Be2Si2AsP3 (C2, No. 5), niobium replacing silicon / DD-RSH-CAM / charge-state transition level (+/0) referenced to the VBM: 0.49 eV / charge-state transition level (+/0) under the CBM: 1.26 eV / charge-state transition level (0/−) referenced to the VBM: 1.37 eV / charge-state transition level (0/−) under the CBM: 0.38 eV
CdAlSbTe (R3m), Cr on Al's site / r2SCAN+rVV10 with HSE06 band edges / emission bandwidth at 300 K for electron capture by a center of charge 0: 0.21 eV